Computed values

rev-vdW-DF2 run on adsorbed BHOC(CF3)(CHC(CF3)(O)) on Ru(0001) (remark: some starts fell apart, so it may be short-lived) finished: shortest bond from adsorbate B to surface Ru = 2.16 Å, shortest bond from adsorbate H to surface Ru = 1.78 Å, shortest bond from adsorbate C to surface Ru = 2.13 Å, shortest bond from adsorbate O to surface Ru = 2.18 Å, B-H bond length within the adsorbate = 1.37 Å, B-O bond length within the adsorbate = 1.39 Å